{"compound": "FeTe", "space_group": "Fm-3m", "system": "on the lattice of GaTe", "method": "PBEsol+SOC", "magnetic moment [μB per atom]": 1.65}
{"compound": "In2PSb", "space_group": "P-4m2", "method": "LDA", "remark": "without LO-TO splitting", "highest optical phonon frequency at Γ [cm⁻¹]": 215}
{"compound": "Zn5Hg3S7Se", "space_group": "P3m1", "method": "PET-MAD-S 1.6 (machine-learned potential)", "incompressibility [GPa]": 64}
{"compound": "Rb2NaFeBr6", "space_group": "Immm", "system": "spins parallel", "method": "r2SCAN", "maximum atom-resolved spin moment [μB]": 3.929}
{"compound": "IrKS2", "space_group": "P-3m1", "method": "PBEsol", "formation enthalpy [eV atom⁻¹]": -0.77}
{"compound": "NiPt5Fe4", "space_group": "P4/mmm", "system": "at 6 GPa", "method": "PBEsol+DMFT", "maximum long-time d-shell magnetic moment in the paramagnetic phase [μB]": 2.602, "maximum equal-time d-shell moment [μB]": 2.831}
{"compound": "inverse perovskite SnCa3O", "system": "+1.5% uniaxial strain along [111]", "method": "HSE12s", "computed Eg [eV]": 0.41}
{"compound": "Ti2HfSi3", "space_group": "C2", "method": "MS-PBEl", "density of states within about 0.4 eV of the Fermi energy [states/eV per atom]": 0.399}